Mg2Y2Rh4SnSi3 (Cm)
functional: HSE06
remark: doubtful: it includes the strain energy of another functional's geometry
enthalpy of mixing ΔH_mix from the P3̄m1 end members MgYRh₂Sn₂ and MgYRh₂Si₂: 5.375 meV/atom